Crystal; Symmetry; Case; Theory; Remark; Result
GeO2 in non-crystalline form; -; reaction Ge-O + HBr → Ge-Br + H-O of one molecule with one Ge-O bond, for one 1.74 Å Ge–O bond selected for low product energy, attacked Ge coordinated by 4 O, leaving O by 2 Ge, Ge–O–Ge angle 136°; PBE0-D3(BJ) on r2SCAN+rVV10 geometries; "the same calculation in r2SCAN+rVV10 missed its lab check on reaction energies; a learned potential made the glass; the attacked bond doesn't fully break"; reaction energy (from the free gas and the empty glass, negative if favourable) -1.05 eV
bilayer of SnSSe (S-Sn-Se from the bottom) in AbC BcA stacking; -; stacking listed bottom to top, anions in uppercase; r2SCAN+rVV10; -; "interlayer spacing between the facing atomic planes 3.182 Å; interlayer shear mode of rigid layers 14.2 cm-1; interlayer breathing mode of rigid layers 27.9 cm-1"
HfF4(100) with an extra HfF4 formula unit; -; reaction Hf* + 4 F* + 4 CH3OH(g) → Hf(OCH3)4(g) + 4 HF(g) at the added Hf atom (originally bonded to 6 F), surface area of 1.52 nm² per cell; ωB97M-V//r2SCAN+rVV10; r2SCAN+rVV10 missed its lab check on which materials etch; overall reaction energy per atom removed 3.94 eV
ZnInGaO4; R3m; interstitial H, ordered model, charge +1; HSE06 (partly with r2SCAN force constants) + T-matrix; "not checked against measurements; the defect's scattering is probably a little low; a charged defect's resonance can depend on the cell's size; the real, disordered material conducts heat much less well; rough, as an atom is too loosely held to be harmonic"; lowest resonant phonon-scattering frequency (sharp or broad, from the scattering phase shifts) 2.5 THz